- MgZnO2 (P3m1), +3% biaxial strain in the (0001) plane, other dimensions held: DFT (LDA) nearest-neighbor distance averaged over all atoms 1.993 Å, shortest O–neighbor distance in the first coordination shell 1.986 Å, longest O bond length in the first coordination shell 2.007 Å